{"formula": "zinc-blende GaAs", "sg": "F-43m", "case": "Ga on As's site next to Ga on As's site, charge +1, spin 1/2, about Cs symmetry, nucleus: As with 4 Ga at 2.45 to 2.47 Å, 3.39 Å from the atom with the most spin, mean of 2 alike", "xc": "DD-PBE0 on HSE06 geometries", "remark": "the ground state is unsure", "⁷⁵As NQCC [MHz]": 45.7, "Voronoi atomic spin population ρ [electrons]": 0.056}